We ran HSE06 on r2SCAN geometries on an O atom (bonded to 1 In and 2 Ga; 2.65 Å from the defect) at an O vacancy holding one H (charge +1; as H on metal; the missing O was bonded to 2 Ga and 1 Zn; nearest metals Ga at 1.7 Å, Ga at 1.9 Å, Zn at 2.3 Å, Ga at 3.6 Å and In at 3.8 Å) in InGaZnO4 (amorphous, low density, 4.75 g/cm³) (remark: such values missed their lab check; a learned potential made the glass) and found that its ¹⁷O quadrupole coupling C_Q (eQV_zz/h) is 5.12 MHz.